According to a photovoltaic cell's simulation (drift-diffusion, with HSE06's gap and AMSET on r2SCAN's bands), rhombohedral GaLaSe2 [R-3m, no. 166] (light: 405, lifetime: 1, gap: HSE06, bands: semilocal) has a power conversion efficiency under 405 nm laser illumination of 26.5 %, a Voc (405 nm laser) of 1.00 V, a short-circuit current density Jsc normalized to laser irradiance at 405 nm of 321 mA/W and a fill factor under 405 nm laser illumination of 83 %. At the a photovoltaic cell's simulation (drift-diffusion, with HSE06's gap and AMSET on r2SCAN's bands) level, orthorhombic GaInS3 [Cmc21, no. 36] shows a power conversion efficiency under 405 nm laser illumination of 50.1 %, a fill factor under 405 nm laser illumination of 71 %, a short-circuit current density Jsc normalized to laser irradiance at 405 nm of 306 mA/W and a Voc (405 nm laser) of 2.30 V. At the a photovoltaic cell's simulation (drift-diffusion, with G0W0's gap and AMSET on r2SCAN's bands) level, hexagonal ordered Ga0.75Al0.25Se [P63mc, no. 186] (light: 405, lifetime: 1, gap: G0W0, bands: semilocal) shows a power conversion efficiency under 405 nm laser illumination of 44.3 %, a Voc (405 nm laser) of 1.76 V, a short-circuit current density Jsc normalized to laser irradiance at 405 nm of 301 mA/W and a fill factor under 405 nm laser illumination of 84 %. At the a photovoltaic cell's simulation (drift-diffusion, with HSE06's gap and AMSET on r2SCAN's bands) level, orthorhombic PtNa2S2 [Cmc21, no. 36] shows a power conversion efficiency under 405 nm laser illumination of 48.2 %, a fill factor under 405 nm laser illumination of 86 %, a short-circuit current density Jsc normalized to laser irradiance at 405 nm of 320 mA/W and a Voc (405 nm laser) of 1.76 V.